{"formula": "a-Al₂O₃/a-SiO₂ interface with a nearby oxygen vacancy", "case": "site in the amorphous SiO₂ film, 0.5 Å off interface 1, bonds to 1 aluminum and 1 silicon", "xc": "r2SCAN", "remark": "one site in one model; the same calculation in HSE06 missed its lab check", "trap energy ET − EV for the +2/0 transition, with respect to the a-Al₂O₃ valence band [eV]": 1.17}